[BLYP] Ge4SSe2Te [P4/mmm]: theoretical lowest direct band-gap energy E_dir = 0.188 eV
[vdW-DF] tetragonal Ag₂Cs₂SeTe [P4mm], on the lattice of Cs2Na2SeTe: theoretical lowest direct band-gap energy E_dir = 0.797 eV